{"formula": "the reaction SiCl2I2* → SiCl2I* + I* on Ni-terminated δ-Ni2Si(100) (axes b < a < c)", "xc": "RPBE//rev-vdW-DF2", "remark": "not checked against measurements; a bond is so stretched that an adsorbate may be little more than its pieces", "surface reaction energy ΔE, each adsorbate in its own cell [eV]": -1.59}
{"formula": "the reaction BN(C(CH3)(NCH3))(CH3)* → Me-amd* + B* on Ru(0001)", "case": "Me-amd: N,N'-dimethylacetamidinate", "xc": "optB88-vdW//rev-vdW-DF2", "remark": "not checked against measurements", "surface reaction energy ΔE, each adsorbate in its own cell [eV]": 0.66}
{"formula": "non-crystalline Si3N4 with 4.3 surface NH2 and 4.3 surface NH per square nanometer", "case": "reaction [C2F3O2]* + Ru(tmm)(CO)3 → [C2F3O2]Ru(tmm)(CO)2* + CO (Ru(tmm)(CO)3 = tricarbonyl(trimethylenemethane)ruthenium) at a full inhibitor layer of CF3COOH (bound by CF3COOH + NH2* → C2O2F3* + NH3; 3.4 per nm²), less one molecule per cell,, 1.16 nm² cell", "xc": "ωB97M-V//r2SCAN+rVV10", "remark": "not checked against measurements; its edge-sharing tetrahedra may be unusually reactive; one patch of a glass that a learned potential made; the slab has a lower form", "ΔE_rxn (separated reactants → adsorbed products) [eV]": 0.73}
{"formula": "surface reaction Ta(NH)F5* → TaF5* + NH* on the N termination of ε-phase TaN(10-11)", "xc": "optB88-vdW//rev-vdW-DF2", "remark": "this method puts whole depositions too far uphill", "surface reaction energy ΔE, each adsorbate in its own cell [eV]": -0.61}
{"formula": "*CH3CH2OH → *CH3CHOH + *H over Rh(111)", "xc": "RPBE//rev-vdW-DF2", "remark": "not checked against measurements", "surface reaction energy ΔE, each adsorbate in its own cell [eV]": 0.11}
{"formula": "clean (10-10) surface of GaN", "case": "reaction Ge (adatom) + Ga (top layer) → Ge (top layer) + Ga (adatom) (an adatom's exchange into the top layer), 1.32 nm² cell", "xc": "r2SCAN+rVV10", "remark": "not checked against measurements", "energy of the products relative to the reactants [eV]": -0.48}
{"formula": "loss of one Cl atom from adsorbed SiCl3F to the surface, forming SiCl2F* and Cl*, on Si-terminated Mo5Si3(110)", "xc": "optB88-vdW//rev-vdW-DF2", "remark": "not checked against measurements", "surface reaction energy ΔE, each adsorbate in its own cell [eV]": -1.45}
{"formula": "surface step CH3N(CH3)CH2C(CH3)O* + O* → CH3N(CH3)CH2C(CH2)O* + OH* on the (111) face of copper", "xc": "rev-vdW-DF2", "remark": "not checked against measurements", "surface reaction energy ΔE, each adsorbate in its own cell [eV]": -0.37}
{"formula": "reaction cyclo[CH(SiH)CHCHCHCH]* → (Cp)* + SiH* on Co/Si-terminated CoSi(100)", "xc": "rev-vdW-DF2", "remark": "not checked against measurements", "surface reaction energy ΔE, each adsorbate in its own cell [eV]": 0.38}
{"formula": "CH3C* → CH2C* + H* on Al/Ni-terminated NiAl(110)", "xc": "rev-vdW-DF2", "remark": "not checked against measurements", "surface reaction energy ΔE, each adsorbate in its own cell [eV]": 0.25}
{"formula": "CH3C* → CH2C* + H* on Al/Ir-terminated IrAl(110)", "xc": "optB88-vdW//rev-vdW-DF2", "remark": "not checked against measurements", "surface reaction energy ΔE, each adsorbate in its own cell [eV]": 0.03}
{"formula": "reaction TaHCp2* → TaH(Cp)* + (Cp)* on Si-terminated TaSi2(10-12)", "xc": "rev-vdW-DF2", "remark": "this method puts whole depositions too far uphill", "surface reaction energy ΔE, each adsorbate in its own cell [eV]": -1.00}